Calculated properties

* TaW2Mo [F-43m]: r²SCAN partial DOS of Ta 5d states at EF per eV and Ta atom 0.24, partial DOS of W 5d states at EF per eV and W atom 0.35, partial DOS of Mo 4d states at EF per eV and Mo atom 0.45
* Pt6LaB2 [P6/mmm, no. 191]: r²SCAN partial DOS of La 5d states at EF per eV and La atom 0.29, partial DOS of La 4f states at EF per eV and La atom 0.030, partial DOS of Pt 5d states at EF per eV and Pt atom 0.23, partial DOS of B 2p states at EF per eV and B atom 0.18
* Y2AgGa3 [P63/mmc]: r²SCAN partial DOS of Y 4d states at EF per eV and Y atom 0.74, partial DOS of Ag 4d states at EF per eV and Ag atom 0.077, partial DOS of Ga 4s states at EF per eV and Ga atom 0.017, partial DOS of Ga 4p states at EF per eV and Ga atom 0.24
* Fe6LuGe6 [P6/mmm, no. 191]: r²SCAN partial DOS of Lu 5d states at EF per eV and Lu atom 0.57, partial DOS of Lu 4f states at EF per eV and Lu atom 0.003, partial DOS of Fe 3d states at EF per eV and Fe atom 0.51, partial DOS of Ge 4s states at EF per eV and Ge atom 0.033, partial DOS of Ge 4p states at EF per eV and Ge atom 0.15
* GaNi3La3 [Cmcm, no. 63]: r²SCAN partial DOS of La 5d states at EF per eV and La atom 0.87, partial DOS of La 4f states at EF per eV and La atom 0.093, partial DOS of Ni 3d states at EF per eV and Ni atom 0.52, partial DOS of Ga 4s states at EF per eV and Ga atom 0.028, partial DOS of Ga 4p states at EF per eV and Ga atom 0.79
* Sr2Mg3Ga2 [C2/m]: r²SCAN partial DOS of Sr 4d states at EF per eV and Sr atom 0.69, partial DOS of Ga 4s states at EF per eV and Ga atom 0.043, partial DOS of Ga 4p states at EF per eV and Ga atom 0.63
* Pd3Cu3Se8 [R-3m, no. 166]: r²SCAN partial DOS of Cu 3d states at EF per eV and Cu atom 0.46, partial DOS of Pd 4d states at EF per eV and Pd atom 0.44, partial DOS of Se 4p states at EF per eV and Se atom 0.64
* Au5Ag5Pt2 [C2/m, no. 12]: r²SCAN partial DOS of Pt 5d states at EF per eV and Pt atom 0.28, partial DOS of Ag 4d states at EF per eV and Ag atom 0.048, partial DOS of Au 5d states at EF per eV and Au atom 0.070
* Ga4Co3Hf2 [Fmmm, no. 69]: r²SCAN partial DOS of Hf 5d states at EF per eV and Hf atom 0.53, partial DOS of Co 3d states at EF per eV and Co atom 0.82, partial DOS of Ga 4s states at EF per eV and Ga atom 0.037, partial DOS of Ga 4p states at EF per eV and Ga atom 0.24
* La6ScIn5 [P2/m]: r²SCAN partial DOS of La 5d states at EF per eV and La atom 0.85, partial DOS of La 4f states at EF per eV and La atom 0.10, partial DOS of Sc 3d states at EF per eV and Sc atom 1.27, partial DOS of In 5s states at EF per eV and In atom 0.041, partial DOS of In 5p states at EF per eV and In atom 0.37
* BiMgBaSb [I4/mmm, no. 139]: r2SCAN+rVV10 partial DOS of Ba 5d states at EF per eV and Ba atom 0.25, partial DOS of Bi 6s states at EF per eV and Bi atom 0.00, partial DOS of Bi 6p states at EF per eV and Bi atom 0.019, partial DOS of Sb 5s states at EF per eV and Sb atom 0.011, partial DOS of Sb 5p states at EF per eV and Sb atom 0.42
* Mn3FeIr4 [Pmmm]: r²SCAN partial DOS of Mn 3d states at EF per eV and Mn atom 0.36, partial DOS of Fe 3d states at EF per eV and Fe atom 0.55, partial DOS of Ir 5d states at EF per eV and Ir atom 0.81
* Pt4PdLa2Si3 [P-4m2, no. 115]: r²SCAN partial DOS of La 5d states at EF per eV and La atom 0.64, partial DOS of La 4f states at EF per eV and La atom 0.084, partial DOS of Pd 4d states at EF per eV and Pd atom 0.44, partial DOS of Pt 5d states at EF per eV and Pt atom 0.35, partial DOS of Si 3p states at EF per eV and Si atom 0.54
* Sn5Pt3Ba2 [Ibam, no. 72]: r²SCAN partial DOS of Ba 5d states at EF per eV and Ba atom 0.38, partial DOS of Pt 5d states at EF per eV and Pt atom 0.22, partial DOS of Sn 5s states at EF per eV and Sn atom 0.049, partial DOS of Sn 5p states at EF per eV and Sn atom 0.33
* NpCe2N2Se2 [C2/m, no. 12]: r²SCAN partial DOS of Ce 5d states at EF per eV and Ce atom 0.006, partial DOS of Ce 4f states at EF per eV and Ce atom 0.31, partial DOS of Np 6d states at EF per eV and Np atom 0.010, partial DOS of Np 5f states at EF per eV and Np atom 0.034, partial DOS of N 2p states at EF per eV and N atom 0.002, partial DOS of Se 4p states at EF per eV and Se atom 0.006
* PaNa2I8 [C2/m, no. 12]: r2SCAN+rVV10 partial DOS of Pa 6d states at EF per eV and Pa atom 0.00, partial DOS of Pa 5f states at EF per eV and Pa atom 0.17, partial DOS of I 5p states at EF per eV and I atom 0.041